DFT results

A sheet of Hf3ZrSeTe7 was studied in r2SCAN+rVV10, where its EA equals 4.85 eV.
Within HSE, the (110) surface of Ba2CdAsBi in Cmc21 (13.7 Å film) is found to have an EA of 1.96 eV.
the NaBGeO₄(100) surface in I4̄, no. 82 (12.1 Å slab) was studied in HSE, where its EA equals 3.58 eV.
The (010) surface of SnGeSeTe in Cc (8.4 Å film) was studied in LDA, where its EA equals 4.26 eV.
the Mg₂Zn₃S₄Se(100) surface in I4̄m2, no. 119 (3.9 Å slab) was studied in r²SCAN, where its EA equals 3.09 eV.
Within HSE12s, the BeZn₄S₃Te₂(112̄0) surface in R3m, no. 160 (7.9 Å slab) is found to have an EA of 3.06 eV.
Within HISS, the (11-20) surface of Pb4CdS3Se2 in R3m (6.2 Å film) (remark: doubtful: the cell's symmetry or starting geometry may have kept it from a lower structure) is found to have an EA of 3.95 eV.
Within LDA, the ordered AlP₀.₅As₀.₅(112̄0) surface in P6̄m2, no. 187 (9.1 Å slab) is found to have an EA of 4.28 eV.
the HgP₂(001) surface in P4₃2₁2, no. 96 (19.6 Å slab) was studied in LDA, where its EA equals 3.49 eV.
Within TASK, the (010) surface of YMoN3 in P21/m (5.4 Å film) is found to have an EA of 2.15 eV.
The (11-20) surface of Pb4SnS5 in R-3m (6.2 Å film) was studied in r²SCAN, where its EA equals 3.78 eV.
Within HISS+SOC, the double perovskite Sr₂YTaO₆(010) surface (5.9 Å slab) is found to have an EA of 1.42 eV.